rock-salt RbH, ε_biax = -0.75% in the (001) plane | vdW-DF-cx | mh* (harmonic average over directions) 0.886 m0 | energy difference ΔE with respect to the unstrained lattice 0.311 meV per atom | ⟨σ∥⟩ (tension positive) -0.241 GPa
HfTiGe2O8 [Pm], +2.4% uniaxial strain along [010], other dimensions held | DFT-PBE (remark: doubtful) | mh* (harmonic average over directions) 3.514 m0
Al3BP4 [R3m], lattice parameters set to Al3BAs4 values | DFT-PBEsol | mh* (harmonic average over directions) 0.285 m0
Ga2InYO6 [R32] | DFT-PBEsol | mh* (harmonic average over directions) 1.486 m0